First-principles data

| Compound | Symmetry | System | Method | Result |
|---|---|---|---|---|
| SnKCl₂F | P2₁/m | Mössbauer hyperfine parameters of 119Sn | r2SCAN+rVV10 | isomer shift against CaSnO3 or SnO2 (Sn) 3.64 mm/s; quadrupole splitting (Sn) 1.57 mm/s; field gradient Vzz (Sn) -18.8 ×10²¹ V/m²; field gradient's asymmetry (Sn) 0.18 |
| Y₃RhIn₃Sn₂ intermetallic | P-62m | Mössbauer hyperfine parameters of 119Sn | DFT (r2SCAN) | isomer shift against CaSnO3 or SnO2 (Sn) 1.78 mm/s; quadrupole splitting (Sn) 1.24 mm/s; field gradient Vzz (Sn) -15.0 ×10²¹ V/m²; field gradient's asymmetry (Sn) 0.00 |
| barium gallium tin sulfide (Ba₂GaSnS₅) | Cmc2₁ | Mössbauer hyperfine parameters of 119Sn | r2SCAN+rVV10 | isomer shift against CaSnO3 or SnO2 (Sn) 2.56 mm/s; quadrupole splitting (Sn) 0.60 mm/s; field gradient Vzz (Sn) -6.98 ×10²¹ V/m²; field gradient's asymmetry (Sn) 0.43 |
| scandium tin carbide (Sc₂SnC) | P6₃/mmc | Mössbauer hyperfine parameters of 119Sn | DFT (r2SCAN) | isomer shift against CaSnO3 or SnO2 (Sn) 2.22 mm/s; quadrupole splitting (Sn) 3.07 mm/s; field gradient Vzz (Sn) -37.1 ×10²¹ V/m²; field gradient's asymmetry (Sn) 0.00 |
| Pd12In3Sn | P4/mmm | 119Sn Mössbauer spectrum | DFT (r2SCAN) | isomer shift against CaSnO3 or SnO2 (Sn) 1.66 mm/s; quadrupole splitting (Sn) 0.06 mm/s; field gradient Vzz (Sn) -0.70 ×10²¹ V/m²; field gradient's asymmetry (Sn) 0.00 |
| Ag2SnBi | Pbcm | 119Sn Mössbauer spectrum | r2SCAN+rVV10 | isomer shift against CaSnO3 or SnO2 (Sn) 2.40 mm/s; quadrupole splitting (Sn) -0.48 mm/s; field gradient Vzz (Sn) 5.66 ×10²¹ V/m²; field gradient's asymmetry (Sn) 0.38 |
| olivine-type SnCa₂S₄ | - | Mössbauer hyperfine parameters of 119Sn | r2SCAN+rVV10 | isomer shift against CaSnO3 or SnO2 (Sn) 1.25 mm/s; quadrupole splitting (Sn) 0.34 mm/s; field gradient Vzz (Sn) -3.92 ×10²¹ V/m²; field gradient's asymmetry (Sn) 0.44 |
| stannite SnHgCu₂Te₄ | - | Mössbauer hyperfine parameters of 119Sn | r2SCAN+rVV10 | isomer shift against CaSnO3 or SnO2 (Sn) 2.09 mm/s; quadrupole splitting (Sn) 0.12 mm/s; field gradient Vzz (Sn) -1.44 ×10²¹ V/m²; field gradient's asymmetry (Sn) 0.00 |
| ScInSn₂ intermetallic | P4/mmm | Mössbauer hyperfine parameters of 119Sn | DFT (r2SCAN) | isomer shift against CaSnO3 or SnO2 (Sn) 2.28 mm/s; quadrupole splitting (Sn) -0.96 mm/s; field gradient Vzz (Sn) 11.5 ×10²¹ V/m²; field gradient's asymmetry (Sn) 0.00 |
| TaVSn | I4mm | 119Sn Mössbauer spectrum | DFT (r2SCAN) | isomer shift against CaSnO3 or SnO2 (Sn) 1.51 mm/s; quadrupole splitting (Sn) 0.73 mm/s; field gradient Vzz (Sn) -8.76 ×10²¹ V/m²; field gradient's asymmetry (Sn) 0.00 |
| palladium tin antimonide (Pd₃Sn₂Sb) | Cmcm | Mössbauer hyperfine parameters of 119Sn | DFT (r2SCAN) | isomer shift against CaSnO3 or SnO2 (Sn) 1.98 mm/s; quadrupole splitting (Sn) -0.42 mm/s; field gradient Vzz (Sn) 4.81 ×10²¹ V/m²; field gradient's asymmetry (Sn) 0.54 |
| yttrium cobalt tin germanide (YCo₄Sn₄Ge₂) | I-42m | Mössbauer hyperfine parameters of 119Sn | DFT (r2SCAN) | isomer shift against CaSnO3 or SnO2 (Sn) 1.92 mm/s; quadrupole splitting (Sn) 1.97 mm/s; field gradient Vzz (Sn) -23.3 ×10²¹ V/m²; field gradient's asymmetry (Sn) 0.36 |
| C6H12Cl4N2O2Sn | P-1 | 119Sn Mössbauer spectrum | r2SCAN+rVV10 | isomer shift against CaSnO3 or SnO2 (Sn) 1.14 mm/s; quadrupole splitting (Sn) 2.33 mm/s; field gradient Vzz (Sn) -27.7 ×10²¹ V/m²; field gradient's asymmetry (Sn) 0.31 |
| Pd₂Au₃Sn₂ intermetallic | C2/m | Mössbauer hyperfine parameters of 119Sn | DFT (r2SCAN) | isomer shift against CaSnO3 or SnO2 (Sn) 2.01 mm/s; quadrupole splitting (Sn) 1.01 mm/s; field gradient Vzz (Sn) -12.1 ×10²¹ V/m²; field gradient's asymmetry (Sn) 0.23 |
| SnZnSbP | Cc | Mössbauer hyperfine parameters of 119Sn | r2SCAN+rVV10 | isomer shift against CaSnO3 or SnO2 (Sn) 1.82 mm/s; quadrupole splitting (Sn) 0.16 mm/s; field gradient Vzz (Sn) -1.83 ×10²¹ V/m²; field gradient's asymmetry (Sn) 0.66 |
| Ca₂Pt₂Sn intermetallic | C2/c | Mössbauer hyperfine parameters of 119Sn | DFT (r2SCAN) | isomer shift against CaSnO3 or SnO2 (Sn) 1.70 mm/s; quadrupole splitting (Sn) 0.41 mm/s; field gradient Vzz (Sn) -4.84 ×10²¹ V/m²; field gradient's asymmetry (Sn) 0.31 |
| Pt3In5Sn | C2/c | 119Sn Mössbauer spectrum | DFT (r2SCAN) | isomer shift against CaSnO3 or SnO2 (Sn) 1.76 mm/s; quadrupole splitting (Sn) 0.08 mm/s; field gradient Vzz (Sn) -0.92 ×10²¹ V/m²; field gradient's asymmetry (Sn) 0.26 |
| AgInSnBr6 | P42nm | 119Sn Mössbauer spectrum | r2SCAN+rVV10 | isomer shift against CaSnO3 or SnO2 (Sn) 4.17 mm/s; quadrupole splitting (Sn) 0.16 mm/s; field gradient Vzz (Sn) -1.90 ×10²¹ V/m²; field gradient's asymmetry (Sn) 0.21 |
| HfCoSn intermetallic | P-62m | Mössbauer hyperfine parameters of 119Sn | DFT (r2SCAN) | isomer shift against CaSnO3 or SnO2 (Sn) 1.47 mm/s; quadrupole splitting (Sn) 0.37 mm/s; field gradient Vzz (Sn) -4.35 ×10²¹ V/m²; field gradient's asymmetry (Sn) 0.49 |
| Ru2ZnSn | Fm-3m | 119Sn Mössbauer spectrum | DFT (r2SCAN) | isomer shift against CaSnO3 or SnO2 (Sn) 1.22 mm/s; quadrupole splitting (Sn) 0.00 mm/s |
| CaYRh₄Sn₂ intermetallic | P-6m2 | Mössbauer hyperfine parameters of 119Sn | DFT (r2SCAN) | isomer shift against CaSnO3 or SnO2 (Sn) 1.62 mm/s; quadrupole splitting (Sn) -1.35 mm/s; field gradient Vzz (Sn) 16.3 ×10²¹ V/m²; field gradient's asymmetry (Sn) 0.00 |
| Sr₂Sn₂Bi intermetallic | P4/mbm | Mössbauer hyperfine parameters of 119Sn | r2SCAN+rVV10 | isomer shift against CaSnO3 or SnO2 (Sn) 2.17 mm/s; quadrupole splitting (Sn) 1.38 mm/s; field gradient Vzz (Sn) -16.5 ×10²¹ V/m²; field gradient's asymmetry (Sn) 0.23 |
| palladium tin telluride (Pd₃Sn₂Te₂) | P2₁/c | Mössbauer hyperfine parameters of 119Sn | DFT (r2SCAN) | isomer shift against CaSnO3 or SnO2 (Sn) 2.32 mm/s; quadrupole splitting (Sn) -1.95 mm/s; field gradient Vzz (Sn) 23.1 ×10²¹ V/m²; field gradient's asymmetry (Sn) 0.33 |
| Ba2Pt6SnP | C2/m | 119Sn Mössbauer spectrum | DFT (r2SCAN) | isomer shift against CaSnO3 or SnO2 (Sn) 1.42 mm/s; quadrupole splitting (Sn) 1.12 mm/s; field gradient Vzz (Sn) -13.5 ×10²¹ V/m²; field gradient's asymmetry (Sn) 0.05 |
| thallium tin bromide (TlSn₂Br₅) | I4/mcm | Mössbauer hyperfine parameters of 119Sn | r2SCAN+rVV10 | isomer shift against CaSnO3 or SnO2 (Sn) 3.97 mm/s; quadrupole splitting (Sn) -1.03 mm/s; field gradient Vzz (Sn) 11.5 ×10²¹ V/m²; field gradient's asymmetry (Sn) 0.69 |
| Rh₃Pt₃Sn₂ intermetallic | Pmmm | Mössbauer hyperfine parameters of 119Sn | DFT (r2SCAN) | isomer shift against CaSnO3 or SnO2 (Sn) 1.45 mm/s; quadrupole splitting (Sn) -0.23 mm/s; field gradient Vzz (Sn) 2.47 ×10²¹ V/m²; field gradient's asymmetry (Sn) 0.93 |
| SnSr₂GeTe₅ | Cmc2₁ | Mössbauer hyperfine parameters of 119Sn | r2SCAN+rVV10 | isomer shift against CaSnO3 or SnO2 (Sn) 3.28 mm/s; quadrupole splitting (Sn) 0.44 mm/s; field gradient Vzz (Sn) -5.21 ×10²¹ V/m²; field gradient's asymmetry (Sn) 0.22 |
| Mn₅Rh₆Sn intermetallic | Immm | Mössbauer hyperfine parameters of 119Sn | DFT (r2SCAN) | isomer shift against CaSnO3 or SnO2 (Sn) 1.32 mm/s; quadrupole splitting (Sn) 0.08 mm/s; field gradient Vzz (Sn) -0.98 ×10²¹ V/m²; field gradient's asymmetry (Sn) 0.36 |
| ZrRh₄Zn₂Sn intermetallic | P4/mmm | Mössbauer hyperfine parameters of 119Sn | DFT (r2SCAN) | isomer shift against CaSnO3 or SnO2 (Sn) 1.28 mm/s; quadrupole splitting (Sn) 0.17 mm/s; field gradient Vzz (Sn) -2.02 ×10²¹ V/m²; field gradient's asymmetry (Sn) 0.00 |
| Mg5In5Sn2 | C2/m | 119Sn Mössbauer spectrum | DFT (r2SCAN) | isomer shift against CaSnO3 or SnO2 (Sn) 2.43 mm/s; quadrupole splitting (Sn) -0.88 mm/s; field gradient Vzz (Sn) 10.3 ×10²¹ V/m²; field gradient's asymmetry (Sn) 0.46 |
| BaCu₂GaSn intermetallic | P4/nmm | Mössbauer hyperfine parameters of 119Sn | DFT (r2SCAN) | isomer shift against CaSnO3 or SnO2 (Sn) 2.10 mm/s; quadrupole splitting (Sn) 1.60 mm/s; field gradient Vzz (Sn) -19.3 ×10²¹ V/m²; field gradient's asymmetry (Sn) 0.00 |
| SnMgSi₄O₁₀ | P4/ncc | Mössbauer hyperfine parameters of 119Sn | DFT (r2SCAN) | isomer shift against CaSnO3 or SnO2 (Sn) 3.67 mm/s; quadrupole splitting (Sn) -0.38 mm/s; field gradient Vzz (Sn) 4.61 ×10²¹ V/m²; field gradient's asymmetry (Sn) 0.00 |